Simulation summary

We ran r²SCAN+rVV10 on Cu3NiO6 [Cmmm, No. 65] and found that its density of states N(E) averaged over approximately EF ± 0.4 eV is 0.306 states/eV per atom, its spin polarization near the Fermi level is -11.02 % and its maximum local spin moment is 0.950 Bohr magnetons.
We ran r²SCAN+D3(BJ) on ordered Ge1.5Si3.5C [P3m1, No. 156] and found that its density of states N(E) averaged over approximately EF ± 0.4 eV is 0.090 states/eV per atom.
When P substituting for N in Hf6NO [P-31c] (1 in 4) is calculated with r2SCAN meta-GGA, the density of states N(E) averaged over approximately EF ± 0.4 eV is 0.505 states/eV per atom.
We ran r²SCAN+SOC on neutral hydrogen at an interstitial site (H(i)) in La4Ge3 [I-43d, No. 220] (28-atom cell) (remark: doubtful) and found that its density of states N(E) averaged over approximately EF ± 0.4 eV is 0.497 states/eV per atom.
When Al2MoTi3 [P-3m1, No. 164] is calculated with HISS, the density of states N(E) averaged over approximately EF ± 0.4 eV is 0.289 states/eV per atom.
We ran DFT (PBEsol) on a neutral Al vacancy (next to 6 Al and 5 Pt) in Pt4Cu2Al9 [P-1] (30-atom cell) and found that its density of states N(E) averaged over approximately EF ± 0.4 eV is 0.251 states/eV per atom.
When Mo3Ti4HfSi8 [Pmm2, No. 25] is calculated with HSE06 hybrid DFT, the density of states N(E) averaged over approximately EF ± 0.4 eV is 0.376 states/eV per atom.
When a chromium atom occupying a vanadium lattice site (Cr(V)) (site 1 of 4) in ordered Zr0.25Ti0.75V2 [P3m1, No. 156] (1 in 24) is calculated with r²SCAN+rVV10, the density of states N(E) averaged over approximately EF ± 0.4 eV is 1.710 states/eV per atom.
We ran DFT (PBEsol) on Zr3Sc2CaN6 [P-1, No. 2] (remark: doubtful: it relaxed to a cell whose proportions differ from the given one's by over 8%) and found that its density of states N(E) averaged over approximately EF ± 0.4 eV is 0.200 states/eV per atom.
When a titanium atom occupying a chromium lattice site (Ti(Cr)) (site 2 of 2) in Cr4MgS8 [R-3m, No. 166] (1 in 8) is calculated with HISS, the density of states N(E) averaged over approximately EF ± 0.4 eV is 0.152 states/eV per atom, the spin polarization near the Fermi level is 70.59 %, the net spin magnetisation per cell is 18 Bohr magnetons and the maximum local spin moment is 3.035 Bohr magnetons.
We ran GAM on rock-salt InP (remark: doubtful) and found that its density of states N(E) averaged over approximately EF ± 0.4 eV is 0.439 states/eV per atom.
We ran r2SCAN meta-GGA on neutral antisite copper on the indium sublattice (Cu(In)) (site 1 of 2) in In3CuAu12 [P4/mmm, No. 123] (32-atom cell) and found that its density of states N(E) averaged over approximately EF ± 0.4 eV is 0.309 states/eV per atom.